Calculations on the reaction Sn-O + H2O → Sn-OH + H-O of one molecule with one Sn-O bond in a-SnO₂ (a single 1.97 Å bond, picked for its low product energy, between the attacked Sn (bound to 5 O) and the leaving O (bound to 2 Sn, bond angle 142°)) with PBE0-D3(BJ) on r2SCAN+rVV10 geometries (remark: a learned potential made the glass) yield a computed Γ-point band gap of the cell before the molecule is introduced of 3.08 eV and a computed Γ-point band gap of the supercell in the pre-reaction complex of 3.18 eV. Calculations on GaN:Hf (P63mc, [Hf] = 1.2×10²¹ cm⁻³, 2.78% of Ga sites) (periodically doped with neutral impurities, r2SCAN cell parameters from before doping, excluding SOC) with LAK on r2SCAN geometries (remark: not checked against measurements) yield a number of free electrons donated by each dopant atom of 1. Calculations on the PtSSe-on-ZrS₂ bilayer, AbC BcA stacked, with the PtSSe layer ordered S-Pt-Se upward (stacking sequence read from the bottom up, capital letters denote anions, lattice-matched by strain) with r2SCAN+rVV10 (remark: not checked against measurements) yield a valence band maximum with respect to the top-side vacuum level, at 0.25 of the Γ→K distance of -5.719 eV, a fraction of the VBM probability density in layer 1 from the bottom of 18 %, a fraction of the VBM probability density in layer 2 from the bottom of 82 %, an E_CBM at M w.r.t. the vacuum above the top surface of -4.621 eV, a wavefunction weight on layer 1 from the bottom at the conduction band edge Ec of 99 % and a wavefunction weight on layer 2 from the bottom at the conduction band edge Ec of 1 %. With PBEsol (partly with r2SCAN force constants) + T-matrix and Boltzmann transport, we obtain for Br at the O position in wurtzite zinc(II) oxide (space group P6₃mc, No. 186) (defects of charge +1 at 1×10²⁰ cm⁻³, no scattering by free electrons or holes, mean over crystal directions) (remark: the same calculation in r2SCAN missed its lab check on dopants that give free carriers; the defect's scattering is probably a little low) a lattice thermal conductivity κL at 300 K including only the force-constant perturbation of the defect of 34.2 W m⁻¹ K⁻¹. With LC-ωPBE-D3(BJ)/SMD//B3LYP-D4 with no outer waters, we obtain for the aqueous conversion of [Fe(CH2N5)2(H2O)4] (octahedral, quintet, ligand bound by 2 ring N) to [Fe(CH2N5)(CH3N5)(OH)(H2O)2] (trigonal bipyramidal, quintet, ligand bound by 2 ring N, protonated at ring N) (balanced by liquid water; ligand, in any protonation state: 5-aminotetrazolate) (remark: not checked against measurements) a ΔG° at 25 °C of 6.0 kJ mol⁻¹. Calculations on an O atom (bonded to 2 Si at 1.61 to 1.64 Å with an angle of 134°; 3.1 Å from the defect's centre; 0.3 Å into the amorphous SiO2 from the interface) at a Si dangling bond (backed by three O) with added OH (charge 0; 2.6 Å into the amorphous SiO2 from the interface) in a stack of SiO₂ film on the Si(001) substrate with HSE06 ΔSCF (remark: atoms' shifts narrowly missed their lab check; one small model of the interface) yield a ΔEB(O 1s) referenced to the average line position inside the a-SiO₂ layer without the defect of -0.83 eV. With LAK on r2SCAN geometries, we obtain for SiGe (space group F-43m) doped with 7.3×10²⁰ cm⁻³ O occupying 3.12% of the Si sublattice (long-range-ordered alloy, periodic impurities in the neutral charge state, lattice vectors from r2SCAN before doping, defect point group 3m, SOC off) (remark: not checked against measurements; another form is close in energy, and other methods may prefer it) a ΔE_VBM (doped minus undoped, host cores aligned) of -0.103 eV, a Bloch character retained by the valence band edge of 83 %, a percentage contribution of oxygen to the valence band maximum (VBM) of 1.7 %, a ΔEC on doping (host-core aligned) of 0.092 eV, a retained spectral weight at the conduction band minimum (CBM) of 81 % and an O character of the CBM of 1.1 %. With a mean-field microkinetic model on optB88-vdW//rev-vdW-DF2 (worse than guessing on published processes), we obtain for thermal ALD of Cu on Cu(111) from [Cu(Me-amd)]2, then B2H6 (doses: 10 Pa for 2 s then 100 Pa for 10 s, with 5 s purges, Me-amd: N,N'-dimethylacetamidinate) (remark: this model missed its lab check; the precursor already loosens a ligand as it lands; the model has no sink for the precursor's carbon, so any that stays limits growth; unlimited, CVD-like growth from an endless supply of gas, with solid BN favoured) a net growth per cycle (GPC) of Cu at 300 °C of 5600 atoms/nm². With r2SCAN ΔSCF on r2SCAN+rVV10 geometries, we obtain for an N atom (in a molecule with no bond to the surface; bonded to C and Mo; one of 2 alike) of intact adsorbed Mo(NtBu)2(NMe2)2 on hydroxylated α-Al₂O₃(0001) (15.3 bridging OH/nm²) (coverage 0.73 × 10¹⁴ cm⁻²) (remark: not checked against measurements) a core-level N 1s binding-energy shift (relative to N bonded to C and Mo in gaseous Mo(NtBu)2(NMe2)2) of -0.61 eV, an initial-state part of the N 1s shift (relative to N bonded to C and Mo in gaseous Mo(NtBu)2(NMe2)2) of 0.02 eV and a final-state (screening) part of the N 1s shift (relative to N bonded to C and Mo in gaseous Mo(NtBu)2(NMe2)2) of -0.63 eV. With hybrid DFT (HSE06), we obtain for Ru at the In position in ZB indium(III) phosphide (ground-state structure at each charge state q) (remark: the spin is unsure) a V_rel (q = -1, EF = VBM) of -15.7 Å^3, a relaxation volume at charge -1, Fermi level at the bottom of the conduction band of -29.8 Å^3, a gradient of formation energy against tensile biaxial strain, (001) plane, charge -1, p-type limit (EF at VBM) of 63 meV/%, a strain derivative of the defect formation energy for uniaxial stress along [110] (tensile strain positive), charge state -1, EF at the VBM, minimum over defect orientations of 11 meV/% and an upper limit over orientations of the formation energy vs. tensile strain slope, uniaxial stress along [110], charge -1, Fermi energy at the valence band edge of 51 meV/%. With rev-vdW-DF2, we obtain for the reaction CH3C(CH2)NCH* → CH2C(CH2)NCH* + H* on Ni/Si-terminated NiSi(010) (axes b < a < c) a breaking C-H bond distance at the TS of 1.74 Å, a magnitude of the imaginary frequency at the transition state in the rigid-slab approximation of 757 cm⁻¹, a total net Bader charge of the adsorbed species in the TS geometry of -2.05 e and a zero-point energy correction to the forward activation energy of -0.18 eV. With DFT (r2SCAN), we obtain for an In atom (neighbours O at 2.09, 2.09, 2.15, 2.17 and 2.19 Å; H at 1.92 Å; nearest metal In at 3.02 Å; 1.92 Å from the defect) at interstitial H (charge -1; as H on metal; nearest metals In at 1.9 Å, In at 1.9 Å, In at 2.4 Å, In at 3.1 Å and In at 3.2 Å) in amorphous In-Ga-O with In:Ga = 3:1 (remark: such values missed their lab check, which had only other elements; a learned potential made the glass; usually not the lowest form at this charge) a C_Q(¹¹⁵In) of -143 MHz and a quadrupole asymmetry parameter η of 0.52. With rev-vdW-DF2 on r2SCAN+rVV10 geometries, we obtain for the reaction Si-O + H2S → Si-SH + H-O of one molecule with one Si-O bond in organosilicate glass (SiCOH) with one methyl group to three Si (modelled as Si30C10O55H30) (at one 1.62 Å bond picked as typical, with the attacked Si bonded to 4 O, and the leaving O to 2 Si at an angle of 137° to the bond) (remark: not checked against measurements; the glass is a bond-switching model) an insertion energy of the intact molecule from the gas phase to a site beside the bond in the empty glass of 0.00 eV. With hybrid DFT (HSE06), we obtain for H interstitial close to the Ge(110)/GeO₂ interface (0.9 Å from interface 2 in a-GeO₂, bonded to 1 O for q = +1 and to 1 O for q = -1) (remark: one site in one model; shallow levels aren't counted; includes a wider rearrangement of the stack; the H stays a proton, with its electrons on the stack's own atoms) a stable charge state q for EF = EV (Ge) of 1 e and a charge state of lowest formation energy at the Ge conduction band minimum of -1 e. With r2SCAN + harmonic transition-state theory, we obtain for Ar migration by the interstitial mechanism in TiSi2 (space group Cmcm) (on the way Ar takes a site of Si and pushes that atom out, in the fastest direction, along [001]) (remark: not checked against measurements; the lowest interstitial has a host atom off its site, which may take a high barrier to reach; the small cell strains the interstitial, raising its energy; the small cell strains the saddle, raising its energy; the barrier within one plane is at rougher settings; one saddle of the network is mostly a move of host atoms, with an assumed prefactor; one hop wasn't confirmed by a DFT saddle, so a barrier may be higher; a lower path may have been missed; most of the impurity would be trapped at vacancies, so a measured diffusivity would be lower; reaching this path from the most stable site may cost more) a log₁₀ D (D in m²/s) at 100 °C of -19.0, a log₁₀ D (D in m²/s) at 400 °C of -13.7, a log₁₀ D (D in m²/s) at 800 °C of -11.2, a diffusion activation energy Q (from the slope of the Arrhenius plot at 400 °C) of 0.88 eV and a base-10 logarithm of the Arrhenius prefactor for diffusion in m²/s at 400 °C of -7.1. Calculations on an ordered monolayer of the amine C10H6F17N (R-NH2 → RNH2*, R = 1H,1H,2H,2H-perfluorodecyl) on bare (100) surface of MgO (coverage 3.25 molecules nm⁻², 2 per surface cell) with rev-vdW-DF2 (remark: not checked against measurements) yield an energy of reaction per attached molecule starting from the unfunctionalised substrate and the gas (negative if downhill) of -1.29 eV and a reaction energy per unit area relative to the uncoated surface and gas-phase molecules (negative = favorable) of -4.2 eV/nm². With r2SCAN+rVV10, we obtain for the band of the symmetric C-H stretch of CH3 bonded to S (one mode per cell) at the reacting site after the step OH* + MeSO3H → O3SMe* + H2O on hydroxylated monoclinic HfO2(-111), with 2.3 terminal OH and 2.3 bridging OH per nm² (1.3 nm² cell) (remark: not checked against measurements; the product may have lower forms) an IR intensity per cell with the field normal to the surface of 0.0 km/mol. With LAK on r2SCAN geometries, we obtain for an O atom (bonded to 3 Ga and 1 Zn; to 2 Ga and 1 Zn without the defect; 3.37 Å from the defect) at an O vacancy with one H 2.1 Å away (charge -1; as H on metal; the missing O was bonded to 3 Ga; the metals nearest to the vacant site are Ga at 1.5 Å, Ga at 1.7 Å, Ga at 2.5 Å, Ga at 3.5 Å and Zn at 3.5 Å) in amorphous Ga-Zn-O with Ga:Zn = 5:1 (remark: such values missed their lab check; a learned potential made the glass; metals trap two of the electrons) an oxygen-17 quadrupolar coupling C_Q of -2.70 MHz. Calculations on layered hexagonal (held flat) ZnO with Cd on 8.33% of the cation sites (clamped to the wurtzite phase's (0001) plane at +2% biaxial strain, one quasi-random Zn44Cd4O48 cell) with HSE06 on r2SCAN+rVV10 geometries (remark: not checked against measurements) yield a ΔE vs. wurtzite film of 185.6 meV per formula unit. With r2SCAN-D4//ωB97X-D3(BJ), we obtain for gaseous Ni(MeCp)(allyl) (name: (allyl)(methylcyclopentadienyl)nickel) (remark: not checked against measurements; the double hybrid and the other functionals disagree; this method's vertical and adiabatic electronic energies are in an impossible order, so at least one is poor) an ionisation energy (vertical) of 6.69 eV. Calculations on an O atom (bonded to 1 In and 2 Ga; 3.47 Å from the defect) at an O vacancy with one H 3.7 Å away (charge -1; as H on metal; the missing O was bonded to 1 In, 1 Ga and 1 Zn; the metals nearest to the vacant site are In at 2.2 Å, In at 2.6 Å, Ga at 3.3 Å, Zn at 3.6 Å and Ga at 3.8 Å) in amorphous indium gallium zinc oxide with an atomic ratio of In:Ga:Zn = 2:1:1 with LAK on r2SCAN geometries (remark: such values missed their lab check; a learned potential made the glass; it may ionize in a larger cell; metals trap two of the electrons, and in HSE06 such forms are almost never as stable as charge +1; includes a lasting rearrangement of the glass) yield an oxygen-17 quadrupolar coupling C_Q of 5.50 MHz. With r2SCAN+rVV10 with HSE06 band edges + a hydrogenic model with r2SCAN's band mass, we obtain for interstitial Li in Ge4Se3S (space group P-1) (an ordered alloy, in the growth that favours it most, with chemical potentials relative to the elements of -2.18 eV for Li) (remark: a lower state may be missing; not checked against measurements) a formation energy at the VBM for charge state 0 of 2.11 eV. With rev-vdW-DF2, we obtain for CH adsorbed on Al/Cu-terminated θ-CuAl₂(101) (remark: this method missed its lab check) a reaction energy of formation from gaseous CH₄ and gaseous H₂ of 1.64 eV. With r2SCAN on HSE06 geometries, we obtain for the vacancy–Mn complex (V_N–Mn_Ga) in wurtzite gallium(III) nitride (space group P6₃mc, No. 186) (charge +3, spin 2, about Cs symmetry, nucleus: N with 1 Mn at 1.88 Å and 3 Ga at 1.93 to 1.99 Å, 1.88 Å from the atom with the most spin, mean of 2 alike) a ¹⁴N nuclear quadrupole coupling constant of -1.16 MHz and a site spin magnetisation (Voronoi-cell integration) of 0.036 electrons.